First-principles data

Compound, System, Theory, Mean length of the stretching bonds [Å], Cartesian force constant between the bond's two atoms (along the bond) [eV/Å²], Share of the named motion in the band [%]
alpha-cristobalite SiO₂ (101) surface carrying 4.9 × 10¹⁴ single silanols/cm², "band of the Si-O stretch of OH bonded to Si (mixed with the bend of OH bonded to Si; motion of the slab's own bonds; 7 modes per cell) at the reacting site before the step O-SiMe3* + BCl3 → O-BCl2* + SiMe3Cl (earlier: SiMe3(NMe2) binds at O-H and loses NMe2 as HNMe2), 1.6 nm² supercell", r2SCAN+rVV10, 1.631, 26.2, 58